Calculated properties

When decomposition of surface-bound cyclo[C(CH(CH3)2)CH2CH2CH(CH3)CHCH] to adsorbed cyclo[C(CH(CH3)2)CH2CH2C(CH3)CHCH] and adsorbed H over Ru(0001) is calculated with rev-vdW-DF2 (remark: this method missed its lab check), the Ea from the adsorbed reactant is 0.62 eV. We ran optB88-vdW//rev-vdW-DF2 on the reaction MoH2(Cp)* → MoH2* + (Cp)* on Mo(110) (remark: the same calculation in rev-vdW-DF2 missed its lab check) and found that its Ea from the adsorbed reactant is 0.49 eV.